Calculated properties

formula & space group & case & theory & remark & result \\
\hline
Mg$_2$Sn$_2$As$_3$P & C2, monoclinic & Cr$_{Sn}$ center & r2SCAN+rVV10 with HSE06 band edges & - & zero-phonon line for hole capture in charge state -1 1.04 eV; Franck–Condon shift for hole capture at charge -1 0.17 eV; mean phonon energy ħω for hole capture at q = -1 23 meV; lower limit of the Huang-Rhys parameter for hole capture at q = -1 7.4; classical NMP hole-capture barrier (initial charge state -1) 1.12 eV; E$_{em}$ (radiative h⁺ capture, initial charge -1) 0.87 eV \\
Mg$_2$B$_2$O$_5$ & P-1, triclinic & F$_{O}$ center, site multiplicity 2, Wyckoff letter i, coordinates 0.27, 0.72, 0.51 & r2SCAN with HSE06 band edges & - & zero-phonon line for hole capture in charge state -1 4.37 eV; Franck–Condon shift for hole capture at charge -1 2.34 eV; mean phonon energy ħω for hole capture at q = -1 93 meV; lower limit of the Huang-Rhys parameter for hole capture at q = -1 25.1; classical NMP hole-capture barrier (initial charge state -1) 0.44 eV; E$_{em}$ (radiative h⁺ capture, initial charge -1) 2.03 eV \\
CsTaB$_2$O$_6$ & Pmn2$_1$, orthorhombic & Si$_{B}$ center & r2SCAN with HSE06 band edges & - & zero-phonon line for hole capture in charge state 0 3.20 eV; Franck–Condon shift for hole capture at charge 0 1.87 eV; mean phonon energy ħω for hole capture at q = 0 62 meV; lower limit of the Huang-Rhys parameter for hole capture at q = 0 30.0; classical NMP hole-capture barrier (initial charge state 0) 0.24 eV; E$_{em}$ (radiative h⁺ capture, initial charge 0) 1.33 eV \\
K2ZrGe2O7 & C2/c & N on O's site, site 4e at 0 0.14 0.25 & r2SCAN with HSE06 band edges & further charges may be stable & zero-phonon energy for electron capture at a centre of charge 0 3.58 eV; lattice reorganization energy λ (e⁻ capture, initial q = 0) 1.21 eV; average vibrational quantum for electron capture by a centre of charge 0 66 meV; lower bound on the Huang–Rhys factor S for electron capture in charge state 0 18.4; classical barrier height E$_b$ for radiationless electron capture at defect charge 0 1.16 eV; emission peak energy for radiative electron capture in charge state 0 2.37 eV \\
La$_2$ScAlO$_6$ & P2$_1$/c, monoclinic & Si$_{Al}$ center & r2SCAN with HSE06 band edges & further charges may be stable & zero-phonon line for hole capture in charge state 0 5.03 eV; Franck–Condon shift for hole capture at charge 0 0.85 eV; mean phonon energy ħω for hole capture at q = 0 63 meV; lower limit of the Huang-Rhys parameter for hole capture at q = 0 13.5; classical NMP hole-capture barrier (initial charge state 0) 5.17 eV; E$_{em}$ (radiative h⁺ capture, initial charge 0) 4.18 eV \\
BaSr$_3$O$_4$ & Cmmm, orthorhombic & Va$_{Ba}$ center & r2SCAN with HSE06 band edges & further charges may be stable & zero-phonon energy for electron capture at a centre of charge -1 3.05 eV; lattice reorganization energy λ (e⁻ capture, initial q = -1) 0.82 eV; average vibrational quantum for electron capture by a centre of charge -1 36 meV; lower bound on the Huang–Rhys factor S for electron capture in charge state -1 23.0; classical barrier height E$_b$ for radiationless electron capture at defect charge -1 1.53 eV; emission peak energy for radiative electron capture in charge state -1 2.24 eV \\
ICl$_3$ & P2$_1$/c, monoclinic & H$_{i}$ center & r2SCAN+rVV10 with HSE06 band edges & - & zero-phonon energy for electron capture at a centre of charge +1 1.57 eV; lattice reorganization energy λ (e⁻ capture, initial q = +1) 1.20 eV; average vibrational quantum for electron capture by a centre of charge +1 24 meV; lower bound on the Huang–Rhys factor S for electron capture in charge state +1 50.3; classical barrier height E$_b$ for radiationless electron capture at defect charge +1 0.03 eV \\
ZnAl2S4 & Fd-3m & Eu on Zn's site & r2SCAN with HSE06 band edges & - & zero-phonon energy for electron capture at a centre of charge +1 2.22 eV; lattice reorganization energy λ (e⁻ capture, initial q = +1) 0.28 eV; average vibrational quantum for electron capture by a centre of charge +1 30 meV; classical barrier height E$_b$ for radiationless electron capture at defect charge +1 3.32 eV; emission peak energy for radiative electron capture in charge state +1 1.94 eV; spectral width of the emission at T = 300 K (e⁻ capture, initial q = +1) 0.30 eV \\